Calculated properties

Compound & Symmetry & System & Method & Remark & Result \\
\hline
orthorhombic Nb$_{2}$O$_{5}$ (diniobium pentoxide) & Pmmn, orthorhombic & (010) facet, 6.4 Å thin film & r²SCAN & - & average nearest-neighbor distance 1.863 Å; distance between the top and bottom atomic planes of the slab 4.600 Å; shortest interatomic contact 1.805 Å \\
tetragonal AsCuSiZr(100) surface & P4/nmm, tetragonal & 3.6 Å thin film & GGA-PBEsol & - & average nearest-neighbor distance 2.454 Å; distance between the top and bottom atomic planes of the slab 2.868 Å; shortest interatomic contact 2.358 Å \\
monoclinic CuGaSeTe(010) surface & Cc, monoclinic & 4.1 Å thin film & GGA-PBEsol & - & average nearest-neighbor distance 2.399 Å; distance between the top and bottom atomic planes of the slab 2.641 Å; shortest interatomic contact 2.325 Å \\
trigonal ordered Mg$_{0.5}$Cd$_{0.5}$Te(11$\bar{2}$0) surface & P3m1, trigonal & 6.9 Å thin film & r²SCAN & - & average nearest-neighbor distance 2.759 Å; distance between the top and bottom atomic planes of the slab 5.011 Å; shortest interatomic contact 2.721 Å \\
tetragonal N$_{2}$SnSr(100) surface & P4/nmm, tetragonal & 4.0 Å thin film & GGA-PBE & - & average nearest-neighbor distance 2.152 Å; distance between the top and bottom atomic planes of the slab 2.158 Å; shortest interatomic contact 2.020 Å \\
orthorhombic FeNi(001) surface & Pmma, orthorhombic & 17.2 Å thin film & GGA-PBEsol & - & average nearest-neighbor distance 2.451 Å; distance between the top and bottom atomic planes of the slab 15.59 Å; shortest interatomic contact 2.412 Å \\
orthorhombic AlIn$_{2}$N$_{3}$(100) surface & Cmc2$_{1}$, orthorhombic & 5.1 Å thin film & GGA-PBE & - & average nearest-neighbor distance 1.981 Å; distance between the top and bottom atomic planes of the slab 3.222 Å; shortest interatomic contact 1.923 Å \\
rocksalt hafnium(IV) carbide(110) surface & Fm$\bar{3}$m, cubic & 4.9 Å thin film & GGA-PBEsol & - & average nearest-neighbor distance 2.247 Å; distance between the top and bottom atomic planes of the slab 3.160 Å; shortest interatomic contact 2.225 Å \\
rutile titanium(IV) oxide(001) surface & P4$_{2}$/mnm, tetragonal & 5.9 Å thin film & GGA-PBEsol & - & average nearest-neighbor distance 1.787 Å; distance between the top and bottom atomic planes of the slab 4.639 Å; shortest interatomic contact 1.766 Å \\
Sn3S2O4 & - & sheet & GGA-PBEsol & - & average nearest-neighbor distance 2.197 Å; z$_{max}$ − z$_{min}$ of the atomic positions 3.212 Å; cell length a 5.754 Å; b lattice parameter 9.926 Å; mean separation ⟨d⟩ between oxygen and its 3 closest neighbors 2.108 Å \\
tetragonal As$_{2}$Co$_{2}$Sr(101) surface & I4/mmm, tetragonal & 7.5 Å thin film & GGA-PBE & - & average nearest-neighbor distance 2.458 Å; distance between the top and bottom atomic planes of the slab 6.371 Å; shortest interatomic contact 2.244 Å \\
trigonal Mg$_{3}$STe$_{2}$(11$\bar{2}$0) surface & P3m1, trigonal & 6.5 Å thin film & GGA-PBEsol & - & average nearest-neighbor distance 2.568 Å; distance between the top and bottom atomic planes of the slab 4.966 Å; shortest interatomic contact 2.366 Å \\
rhombohedral B$_{6}$P (boron subphosphide) & R$\bar{3}$m, rhombohedral & (0001) facet, 7.9 Å thin film & r²SCAN & - & average nearest-neighbor distance 1.725 Å; distance between the top and bottom atomic planes of the slab 6.396 Å; shortest interatomic contact 1.585 Å \\
trigonal tellurium(0001) surface & - & 10.0 Å thin film & GGA-PBEsol & - & average nearest-neighbor distance 2.801 Å; distance between the top and bottom atomic planes of the slab 7.260 Å; shortest interatomic contact 2.726 Å \\
rhombohedral ordered In$_{0.5}$Ga$_{0.5}$Sb$_{0.5}$As$_{0.5}$(11$\bar{2}$0) surface & R3m, rhombohedral & 6.6 Å thin film & GGA-PBE & - & average nearest-neighbor distance 2.609 Å; distance between the top and bottom atomic planes of the slab 5.241 Å; shortest interatomic contact 2.507 Å \\
monoclinic cobalt diarsenide(010) surface & - & 8.7 Å thin film & GGA-PBEsol & - & average nearest-neighbor distance 2.266 Å; distance between the top and bottom atomic planes of the slab 7.523 Å; shortest interatomic contact 2.205 Å \\
In2GaAlAs4 & Cm & (010) surface, 10.5 Å film & GGA-PBE & - & average nearest-neighbor distance 2.525 Å; distance between the top and bottom atomic planes of the slab 9.076 Å; shortest interatomic contact 2.452 Å \\
InGaSe2 & R3m & sheet, 2 layers & PBE+D3(BJ) & - & average nearest-neighbor distance 2.573 Å; z$_{max}$ − z$_{min}$ of the atomic positions 13.30 Å; average interlayer spacing 8.173 Å \\
low quartz (silicon(IV) oxide) & - & (0001) facet, 10.9 Å thin film & GGA-PBEsol & - & average nearest-neighbor distance 1.598 Å; distance between the top and bottom atomic planes of the slab 9.996 Å; shortest interatomic contact 1.520 Å \\
cubic dititanium carbide(001) surface & - & 8.6 Å thin film & GGA-PBE & - & average nearest-neighbor distance 2.085 Å; distance between the top and bottom atomic planes of the slab 6.623 Å; shortest interatomic contact 2.073 Å \\
Si$_{2}$TaTi & - & (010) film, film thickness ~10 Å, plane indexed on the ordered lattice, V replacing the outermost Ta atoms & GGA-PBEsol & - & average nearest-neighbor distance 2.450 Å; z$_{max}$ − z$_{min}$ of the atomic positions 9.077 Å; minimum distance d$_{min}$ from a substitution site to any atom in the rest of the slab 2.351 Å \\
monoclinic AlIn$_{2}$P$_{3}$(010) surface & Cc, monoclinic & 12.2 Å thin film & GGA-PBEsol & - & average nearest-neighbor distance 2.410 Å; distance between the top and bottom atomic planes of the slab 10.74 Å; shortest interatomic contact 2.328 Å \\
Ge$_{2}$HSn$_{2}$ & - & sheet, outermost H replaced by Br & GGA-PBEsol & - & average nearest-neighbor distance 2.509 Å; z$_{max}$ − z$_{min}$ of the atomic positions 16.17 Å; minimum distance d$_{min}$ from a substitution site to any atom in the rest of the slab 2.482 Å \\
HfSnO4 & P21/c & (010) surface, 4.8 Å film & r²SCAN & - & average nearest-neighbor distance 1.971 Å; distance between the top and bottom atomic planes of the slab 4.422 Å; shortest interatomic contact 1.947 Å \\
tetragonal CsF$_{4}$Sc(100) surface & I$\bar{4}$m2, tetragonal & 4.1 Å thin film & GGA-PBEsol & - & average nearest-neighbor distance 2.106 Å; distance between the top and bottom atomic planes of the slab 2.498 Å; shortest interatomic contact 1.963 Å \\
tetragonal N$_{5}$ScV$_{4}$(101) surface & P4/mmm, tetragonal & 8.5 Å thin film & GGA-PBE & doubtful: the cells may differ in a second way, such as a distortion that only some of them made, so their differences needn't come from the stated change & average nearest-neighbor distance 1.857 Å; distance between the top and bottom atomic planes of the slab 5.931 Å; shortest interatomic contact 1.781 Å \\
FeSi-type ruthenium monosilicide(001) surface & - & 9.3 Å thin film & DFT-LDA & - & average nearest-neighbor distance 2.383 Å; distance between the top and bottom atomic planes of the slab 7.682 Å; shortest interatomic contact 2.362 Å \\
monoclinic WAs$_{2}$ (tungsten diarsenide) & C2/m, monoclinic & (110) facet, 6.2 Å thin film & GGA-PBE & - & average nearest-neighbor distance 2.550 Å; distance between the top and bottom atomic planes of the slab 5.360 Å; shortest interatomic contact 2.526 Å \\
tetragonal AsO$_{5}$Ta & P4/nmm, tetragonal & - & GGA-PBE & doubtful & average nearest-neighbor distance 1.755 Å; unit-cell parameter c 3.983 Å \\
rhombohedral ordered PtS$_{0.5}$Te$_{0.5}$ & R3m, rhombohedral & sheet, 4 monolayers & PBE+D3(BJ) & - & average nearest-neighbor distance 2.467 Å; z$_{max}$ − z$_{min}$ of the atomic positions 23.21 Å; average interlayer spacing 6.426 Å \\
tetragonal C$_{2}$HfNb(110) surface & P4/mmm, tetragonal & 6.9 Å thin film & GGA-PBE & - & average nearest-neighbor distance 2.221 Å; distance between the top and bottom atomic planes of the slab 4.610 Å; shortest interatomic contact 2.105 Å \\
Ta2O5 & Pmmn & (100) surface, 9.7 Å film & GGA-PBE & - & average nearest-neighbor distance 1.915 Å; distance between the top and bottom atomic planes of the slab 8.671 Å; shortest interatomic contact 1.863 Å \\